When C7H5P in Pc (+1% uniaxial strain along [010]) is calculated with r²SCAN0 (remark: doubtful: the cell may not be fully relaxed), the theoretical electronic band gap is 4.61 eV.

We ran HSE03 on Mo in No. 225 (remark: doubtful: it includes the strain energy of another functional's geometry) and found that its structural energy difference ΔE relative to the bcc phase is 549.5 meV/atom.

We ran GW (G₀W₀@HSE06) on Nb2BaLi2O7 in No. 139 and found that its theoretical direct band gap is 3.704 eV.

When TlCs2Cl5 in No. 107 (under uniaxial strain of +1.5% in the [110] direction, other dimensions fixed) is calculated with HSE06, the theoretical direct band gap is 3.723 eV, the hole effective mass (harmonic mean over directions) is 2.909 m0, the E_strained − E_unstrained is 0.078 meV/atom and the axial stress under uniaxial loading (tensile positive) is 0.139 GPa.

We ran HSE06 on Ti4Sn3SrO12 in No. 38 (under an applied pressure of 12 GPa) and found that its theoretical electronic band gap is 1.86 eV.

When Ag2LaSrSi2 in No. 51 (constrained to the SrLaZn2Si2 lattice) is calculated with r²SCAN, the mean nearest-neighbour distance is 2.717 Å and the mean Ag-site bond distance (CN = 3) is 2.442 Å.

When Pd6NbTa in No. 11 (under an applied pressure of 2 GPa) is calculated with r²SCAN, the volume per atom is 15.2 Å³/atom.

We ran evGW@r²SCAN on AlGa4BP6 in No. 156 and found that its theoretical direct band gap is 1.732 eV.

We ran PBEsol on PbCuTiH6 in F-43m and found that its formation enthalpy is 0.22 eV/atom.

When GaTaHfC in No. 164 is calculated with LAK (remark: doubtful: it includes the strain energy of another functional's geometry), the formation enthalpy is -0.68 eV/atom.

We ran LDA+SOC on TiZr3Sb4 in No. 156 and found that its mean density of states in a window of roughly ±0.2 eV centred on E_F is 0.491 states/eV per atom.

We ran HSE06 on Cd2Mg2SSe3 in No. 156 and found that its bulk elastic modulus is 52 GPa.

We ran PBEsol+DMFT on GaVSe4 in P-1 and found that its maximum long-time d-shell magnetic moment in the paramagnetic phase is 0.570 μ_B, its largest instantaneous d-shell moment m_inst is 1.951 μ_B and its mass enhancement factor is 1.387.

When Pb3CdS4 in P4/mmm is calculated with r²SCAN, the formation enthalpy is -0.65 eV/atom.

When Sn3TaS8 in No. 164 is calculated with r²SCAN+rVV10, the mean density of states in a window of roughly ±0.4 eV centred on E_F is 0.172 states/eV per atom.

We ran r²SCAN on TlSe-type GaInTe2 in No. 140 ((100)-plane biaxial strain: -1%) and found that its E_strained − E_unstrained is 1.132 meV/atom and its mean in-plane normal stress in the tension-positive convention is -0.564 GPa.